Calculated properties

Q: What does CCSD(T)//ωB97X-D3(BJ) give for gaseous TaCl3Br (name: bromotrichlorotantalum) (remark: not checked against measurements)?
A: The vertical ionization energy is 7.41 eV, the adiabatic ionization energy is 7.06 eV and the vertical electron affinity is 1.58 eV.

Task: estimate the harmonic transition-state theory on r²SCAN+rVV10//rev-vdW-DF2 result for CHCHCH* dissociation to CHCHC* + H* on the TiN(100) surface exposing both N and Ti (remark: the same calculation in rev-vdW-DF2 missed its lab check on barriers).
Answer: log10 of the forward rate constant in s⁻¹ (200 °C) -0.5, log10 of the forward rate constant in s⁻¹ (300 °C) 1.7, log10 of the forward rate constant in s⁻¹ (400 °C) 3.3 and log10 of the backward rate constant in s⁻¹ (300 °C, per site at unit coverages) 7.2

Q: What does r²SCAN+rVV10 give for the reaction Hf(NMe2)* + Cl* + HNMe2(g) → Hf(NMe2)2* + HCl(g) at a top Hf atom (originally bonded to 4 O and 3 Cl) on chlorinated monoclinic HfO2(-111), with 9.2 Cl per nm² (1.31 nm² cell) (remark: not checked against measurements; includes the strain of a crowded layer; may include a rearrangement of the surface)?
A: The reaction energy of the ligand's uptake is 0.87 eV.

Q: What does LAK on r²SCAN geometries give for an O atom (neighbours Ga at 1.82 Å (which has 4 O), Ga at 1.83 Å (4 O), In at 2.14 Å (4 O); 5.56 Å from the defect) at an O vacancy holding one H (charge 0; as H on metal; the missing O was bonded to 1 In and 2 Ga; nearest metals Ga at 1.8 Å, In at 2.1 Å, Ga at 2.7 Å, Ga at 3.5 Å and Ga at 3.6 Å) in In-Ga-O in the amorphous phase (In:Ga at. ratio 1:5) (remark: a learned potential made the glass; it may ionize in a larger cell; this form is never the stable one in HSE06)?
A: The net s spin on the atom (in its PAW sphere) is 0.017 electrons and the net p spin on the atom (in its PAW sphere) is 0.032 electrons.

Q: What does ωB97M-V//ωB97X-D3(BJ) (ωB97X-V for some structures) give for the gas-phase reaction WCl5 + cyclo[CH2SiH2CH2SiH2] → W(CH2SiH2CH2SiH2Cl)Cl4 (second reactant: a molecular model of a carbosilane ring of two Si; surface modeled: a low-k organosilicate) (remark: not checked against measurements; strong spin-orbit coupling is left out)?
A: The activation enthalpy at 298 K (from separated reactants, doublet path) is 66.2 kJ/mol.

Q: What does PBEsol give for the band of the wag of SiH2 bonded to two Si (one mode per cell) at the reacting site before the step SiH2* → Si* + H2(g) (bridging the two atoms of one dimer (Si and Si)) on otherwise bare Si(001)-2×1 (simulation cell of 2.4 nm²) (remark: not checked against measurements)?
A: The infrared intensity (per cell, field normal to the surface) is 0.0 km/mol.

Q: What does LAK on r²SCAN geometries give for an O atom (bonded to 2 Ga and 1 Zn; 3.11 Å from the defect) at an O vacancy (charge 0; the missing O was bonded to 1 In, 1 Ga and 1 Zn; nearest metals Zn at 1.7 Å, In at 1.8 Å, Ga at 2.4 Å, Zn at 2.9 Å and In at 3.2 Å) in a-In–Ga–Zn–O with cation ratio In:Ga:Zn = 2:1:2 (remark: such values missed their lab check; a learned potential made the glass)?
A: The quadrupole coupling C_Q of ¹⁷O is -4.69 MHz.

Task: estimate the r²SCAN + Boltzmann transport result for tetragonal Pd2Si2Y (#139) (remark: this method missed its lab check).
Answer: phonon-limited resistivity at 373 K (along a) 26.9 μΩ cm, phonon-limited resistivity at 373 K (along c) 11.2 μΩ cm and phonon-limited resistivity at 373 K (averaged over directions) 18.3 μΩ cm

Task: estimate the r²SCAN+rVV10 result for the reaction H(g) + F* → HF(g) (abstraction by a radical) at a surface Si atom on 4H-SiC(0001) that is otherwise covered with H (neighbouring Si capped by H, 0.98 nm² simulation cell).
Answer: zero-point correction to the activation barrier (from the adsorbed state) 0.01 eV, zero-point correction to the transition-state energy (relative to the separated reactants) 0.03 eV, zero-point correction to the adsorption energy before reaction 0.02 eV and zero-point correction to the reaction energy (from the separated reactants to the separated products) 0.16 eV

Task: estimate the ωB97M-V//ωB97X-D3(BJ) result for the gas-phase dissociative electron attachment e⁻ + SiF(OMe)2 → SiF(OMe)⁻ + OCH3 (remark: not checked against measurements).
Answer: thermochemical threshold energy at 0 K 2.70 eV

Q: What does B2GP-PLYP-D3(BJ)//ωB97X-D3(BJ) give for the gas-phase dissociative ionization e⁻ + Si(vinyl)F3 → SiF3⁺ + C2H3 + 2 e⁻ (remark: not checked against measurements)?
A: The thermochemical threshold energy at 0 K is 13.70 eV.

Q: What does rev-vdW-DF2 give for the splitting of surface-bound C2H4 into 2 surface-bound CH2 fragments on silicon-terminated Mo5Si3(110)?
A: The C-C distance in the transition state (breaking bond) is 2.12 Å, the magnitude of the transition state's imaginary frequency (rigid slab) is 393 cm-1, the net Bader charge on the adsorbate in the transition state is -1.11 e and the zero-point correction to the forward barrier is -0.09 eV.

Q: What does HISS give for a V_O + NH complex near the a-Al2O3/a-InGaZnO4 interface (depth in a-InGaZnO4 = 1.5 Å, relative to interface 1) (remark: one site in one model; the carrier is trapped on other atoms nearby; not checked against measurements)?
A: The binding energy (positive if bound) relative to a free NH radical (charge +1 before and after) is 3.46 eV, the binding energy (positive if bound) relative to a free NH radical (charge 0 before and after) is 5.00 eV and the binding energy (positive if bound) relative to a free NH radical (Fermi level at the CBM of amorphous InGaZnO4) is 5.00 eV.

Q: What does LAK ΔSCF on r²SCAN geometries give for a Zn atom (neighbours O at 1.95, 1.99 and 2.18 Å; H at 1.55 Å; nearest metal Zn at 2.73 Å; 1.55 Å from the defect) at interstitial H (charge -1; as H on metal; nearest metals Zn at 1.5 Å, In at 2.2 Å, Zn at 2.5 Å, In at 2.6 Å and Zn at 2.8 Å) in In-Zn-O in the amorphous phase (In:Zn at. ratio 1:2) (remark: not checked against measurements; a learned potential made the glass; usually not the lowest form at this charge; includes a lasting rearrangement of the glass; without the cell's charged background, about 0.2 eV higher per unit of positive charge)?
A: The core-level Zn 2p binding-energy shift (relative to its element's mean in the defect-free film) is 0.27 eV.

Q: What does RPBE//rev-vdW-DF2 give for the CH2CHCHCH2O/Ru(0001) adsorption system (remark: the same calculation in rev-vdW-DF2 missed its lab check)?
A: The formation energy (against CH4(g), H2O(g) and H2(g)) is 4.72 eV.

Task: estimate the LAK on r²SCAN geometries result for an In atom (bonded to 5 O; to 6 O without the defect; 2.56 Å from the defect) at an O vacancy (charge 0; the missing O was bonded to 3 In and 1 Zn; nearest metals Zn at 1.8 Å, In at 2.1 Å, In at 2.6 Å, In at 2.7 Å and Ga at 3.1 Å) in a-In–Ga–Zn–O with cation ratio In:Ga:Zn = 4:2:3 (remark: such values missed their lab check, which had only other elements; a learned potential made the glass).
Answer: quadrupole coupling C_Q of ¹¹⁵In -200 MHz

Task: estimate the r²SCAN-D4//ωB97X-D3(BJ) result for the formation of the InF⁺/H⁻ ion pair in electron collisions with free InHF molecules (remark: not checked against measurements).
Answer: thermochemical threshold energy at 0 K 10.05 eV

Q: What does TASK on r²SCAN geometries give for Ge (Fd-3m) with B on 0.463% of the Ge sites (2.0×10²⁰ cm⁻³) (periodic array of neutral dopants, at the undoped r2SCAN lattice, no spin-orbit coupling, conduction band edge taken at L) (remark: not checked against measurements; the band edge that is followed isn't the host's outermost in this method)?
A: The calculated band gap of the undoped host is 0.785 eV.

Task: estimate the PBEsol result for the band of the Mo-N stretch of N bonded to Mo and Si (mixed with the twist of NH2 bonded to two Si; one mode per cell) at the reacting site after the step N-H* + MoCl5 → N-MoCl4* + HCl on NH2/NH-terminated β-Si3N4(0001) (6.0 NH2 nm⁻², 6.0 NH nm⁻²) (simulation cell of 1.5 nm²) (remark: the product may have lower forms).
Answer: mean length of the stretching bonds 1.731 Å

Q: What does r2SCAN give for an O atom (neighbours Zn at 1.97 Å (which has 4 O), In at 2.08 Å (6 O), In at 2.08 Å (5 O); 2.38 Å from the defect) at interstitial H (charge 0; as H on metal; nearest metals Zn at 1.7 Å, Zn at 1.7 Å, In at 3.0 Å, Ga at 3.3 Å and Zn at 3.7 Å) in a-In–Ga–Zn–O with cation ratio In:Ga:Zn = 5:1:6 (remark: a learned potential made the glass; the structure isn't a minimum in HSE06; this form is never the stable one in HSE06)?
A: The isotropic ¹⁷O hyperfine coupling is -40.1 MHz, the principal ¹⁷O hyperfine value (smallest in size) is -19.8 MHz, the principal ¹⁷O hyperfine value (middle in size) is -20.1 MHz and the principal ¹⁷O hyperfine value (largest in size) is -80.5 MHz.

Task: estimate the PBE0-D3(BJ)/SMD//B3LYP-D4 with no outer waters result for [Cu(H2O)6]²⁺ + C2H7NO = [Cu(C2H7NO)(H2O)4]²⁺ + 2 H2O (aqueous) (ligand, in any protonation state: ethanolamine) (remark: the same calculation in ωB97M-V/SMD missed its lab check; the method's mean absolute error on like measurements is 8.8 log units).
Answer: log10 of the binding constant at 25 °C 11.0

Q: What does RPBE ΔSCF on r²SCAN+rVV10 geometries give for a surface Cu atom (bonded to 9 Cu, and to O of the adsorbate; 0.1 Å above the adsorbate-free surface's top heavy atom) beside the adsorbed product of the step MoO2Cl* → MoO2* + Cl* (earlier: MoO2Cl2 dissociates at its bond to Cl) on pristine copper (111) substrate (adsorbate coverage of 1.14 per nm²) (remark: its lab check passed, but had no case like this; the product may have lower forms)?
A: The core-level Cu 2p3/2 binding energy (from the Fermi level, calibrated to one measured line) is 932.48 eV and the core-level Cu 2p3/2 binding-energy shift (relative to the substrate's own line) is -0.33 eV.

Task: estimate the ωB97X-D3(BJ) result for gaseous IrOBr⁻ (doublet, anion of: bromooxoiridium) (remark: a ground state's spin is unsure).
Answer: Hirshfeld charge on the Ir atom -0.24 e, Hirshfeld charge on the O atom -0.38 e, Hirshfeld charge on the Br atom -0.38 e, Hirshfeld spin population on the Ir atom 0.64, Hirshfeld spin population on the O atom 0.30 and Hirshfeld spin population on the Br atom 0.06

Q: What does rev-vdW-DF2 give for the reaction Ti(N(CH3)2)* + H* → Ti* + HN(CH3)2* on Si/Ti-terminated C54-TiSi2(131) (axes a < b < c) (remark: this method puts whole depositions too far uphill)?
A: The reaction energy (each species adsorbed separately) is 0.41 eV.

Task: estimate the HSE06 result for amorphous gallium zinc oxide (1:1 Ga:Zn) with one O replaced by F (on a host O site, original nearest neighbours Ga (1.80 Å), Ga (1.83 Å) and Zn (1.95 Å)) (remark: a learned potential made the glass; not checked against measurements; one site in one model).
Answer: reaction energy of filling the O vacancy (negative if favourable) (from ½F2, charge 0 when empty and +1 when filled, Fermi level at the conduction band minimum) -3.68 eV and reaction energy of filling the O vacancy (negative if favourable) (from ½F2, charge +2 when empty and +1 when filled, Fermi level at the conduction band minimum) -5.08 eV

Q: What does HSE06-D3(BJ)//r²SCAN+rVV10 give for the reaction O-H* + MoO2Br2 → O-MoOBr2(OH)* on Cu2O(100) with 5.6 bridging OH/nm² (model of native copper oxide) (supercell area of 1.43 nm²) (remark: not checked against measurements; its electronic state is in doubt)?
A: The reaction energy (from the separated reactants to the adsorbed products, with the surface annealed) is -1.81 eV.

Q: What does PW6B95-D3(BJ)//ωB97X-D3(BJ) give for the gas-phase protolysis Rh(Me-amd)(CO)2 + CH3OH → Rh(CH3O)(CO)2 + HMe-amd (HMe-amd: N,N'-dimethylacetamidine, Me-amd: N,N'-dimethylacetamidinate) (remark: the same calculation in ωB97M-V missed its lab check on transition metals' reaction enthalpies)?
A: The reaction enthalpy at 298 K is 120.9 kJ/mol.

Q: What does optB88-vdW//rev-vdW-DF2 give for the elementary step AlHCl* + * → AlH* + Cl* on Co(0001) (remark: the same calculation in rev-vdW-DF2 missed its lab check; the saddle is mainly another motion than the bond's breaking)?
A: The activation barrier from the adsorbed reactant is 0.01 eV.

Task: estimate the RPBE//r²SCAN+rVV10 result for the reaction GaH(g) → GaH* (adsorption of a growth species) on hydrogen-covered GaN(0001) (3/4 ML H, 1.05 nm² supercell) (remark: not checked against measurements).
Answer: adsorption energy (negative if bound) -1.61 eV

Q: What does r2SCAN give for a vacancy of O in alpha-quartz SiO2 (P3221) (charge 0) (remark: the vacancy's electrons may be shared out unevenly)?
A: The Bader charge of O (one atom 3.3 Å from the defect's centre) is -1.62 e, the Bader charge of Si (one atom 3.4 Å from the defect's centre) is 3.24 e, the Bader charge of O (one atom 3.5 Å from the defect's centre) is -1.61 e, the Bader charge of Si (one atom 3.5 Å from the defect's centre) is 3.23 e, the Bader charge of O (mean over 4 atoms 3.6 Å from the defect's centre) is -1.62 e and the Bader charge of Si (one atom 3.9 Å from the defect's centre) is 3.23 e.

Q: What does PBEsol ΔSCF on r²SCAN geometries give for an O interstitial defect in cubic gallium monoarsenide (charge 0, atom: Ga with 1 O at 1.83 Å and 3 As at 2.42 to 2.43 Å, 1.8 Å from the defect) (remark: such values missed their lab check, which had only other elements; one k-point can split like atoms by about 0.3 eV; it probably gave Ga-O's shift in GaAs the wrong sign)?
A: The core-level Ga 2p binding-energy shift (relative to the perfect crystal) is -0.21 eV.

Task: estimate the r2SCAN result for Na replacing Ca in alpha-calcium difluoride (minimum-energy configuration at every charge state) (remark: the supercell may bias an open shell's anisotropy; not checked against measurements).
Answer: slope of the formation energy with tensile biaxial strain in the (001) plane (charge +1, Fermi level at the valence band top, minimum over orientations) -63 meV/%, slope of the formation energy with tensile biaxial strain in the (001) plane (charge +1, Fermi level at the valence band top, maximum over orientations) 17 meV/%, slope of the formation energy with tensile strain under uniaxial stress along [110] (charge +1, Fermi level at the valence band top, minimum over orientations) -18 meV/% and slope of the formation energy with tensile strain under uniaxial stress along [110] (charge +1, Fermi level at the valence band top, maximum over orientations) 5 meV/%